First-principles data

With PBEsol, we obtain for Ba$_{2}$NbTiO$_{6}$ in P4/mmm, no. 123 a unit-cell edge length a of 5.705 Å and a c of 4.039 Å. Calculations on the (001) orthorhombic NaO$_{4}$Cl surface (14.2 Å film) with PW91 yield an electron affinity (EA) of 1.7 eV.